Calculations on La2YCu3O6 (space group C2/m) (-1.5% biaxial strain in the (001) plane) with DFT-HSE06 yield a computed smallest direct gap of 3.969 eV.

Calculations on Nb2Si (space group I4/mcm) with DFT-r2SCAN yield a density of 7.275 g/cm³, a mean distance to the nearest neighbour of 2.613 Å, a lattice constant a of 6.184 Å, a lattice constant c of 5.107 Å and a mean distance from the Nb site to its 5 nearest neighbours of 2.686 Å.

With DFT-PBEsol, we obtain for AgCo2AlTe4 (space group I-42m) (remark: not the ground state; doubtful) an energy of formation of 0.04 eV per atom.

With DFT-PBEsol, we obtain for In3Sb2Te (space group P63/mmc) (at the lattice parameters of Sc3Sb2Te) a density of states within about 0.4 eV of the Fermi level of 0.398 states/eV per atom.

Calculations on TiRh2Al5 (space group Cm) (-0.8% [001] uniaxial strain) with DFT-PBEsol yield a density of states within about 0.2 eV of the Fermi level of 0.519 states/eV per atom, an energy relative to the unstrained cell of 0.452 meV/atom and a uniaxial stress, positive in tension of -1.276 GPa.

With DFT-PBEsol, we obtain for Nb2O5 (space group C2/m) (remark: doubtful: a label or description may not fit the structure that was computed) a mean electron mass of 0.71 electron masses. As measured, Nb2O5 (α) has an electron mass of 4 m_e (oxygen-deficient, n-type, Seebeck effect).

With DFT-HSE06, we obtain for Hf3TiO8 (space group R-3m) a lattice constant a of 3.525 Å, a lattice constant c of 34.17 Å, a density of 9.641 g/cm³, a mean distance to the nearest neighbour of 2.118 Å, a shortest distance from O to its first shell of neighbours of 2.022 Å and a longest distance from O to its first shell of neighbours of 2.473 Å.

Calculations on VPt3 (space group P63/mmc) (ferromagnetic order) with WC yield a computed band gap of 0.00 eV.

Calculations on TiMo2AlC2 MAX phase with r²SCAN+SOC yield a density of states within about 0.4 eV of the Fermi level of 0.430 states/eV per atom.

With DFT-PBEsol, we obtain for Hf2TiIrO8 (space group C2/m) (-1.5% equibiaxial strain in (001)) a density of states within about 0.4 eV of the Fermi level of 0.384 states/eV per atom, a spin polarisation near the Fermi level of -30.44 %, a largest spin moment on one atom of 0.569 μB, an energy relative to the unstrained cell of 4.634 meV/atom and a mean in-plane stress, positive in tension of -4.057 GPa.

Calculations on Fe5Pt6Pd (space group Cmmm) (spins alternating (100) planes) with DFT-r2SCAN (remark: doubtful: it includes the strain energy of another functional's geometry) yield an energy relative to the ferromagnetic start of 209.1 meV per Fe atom.

Calculations on Sc3Mn2IrSnGe2 (space group Amm2) (+4.5% [010] uniaxial strain) with MACE-MPA-0 (machine-learned potential) yield a volume of 18.1 Å³ per atom.

Calculations on Y2S2Te (space group P-3m1) with DFT-r2SCAN yield a volume of 26.6 Å³ per atom.

Calculations on Mg6MnAs2 (space group P-62m) (ordered, space group P-62m, 42% unlike pairs) with DFT-r2SCAN (remark: not the ground state) yield a volume of 20.4 Å³ per atom.

Calculations on SnHfSe4 (space group P-42c) with vdW-DF2 yield a density of states within about 0.4 eV of the Fermi level of 0.230 states/eV per atom.

Calculations on GdPd2In3 (space group P6/mmm) with DFT-PBEsol yield a net moment of 1.19 μB per atom.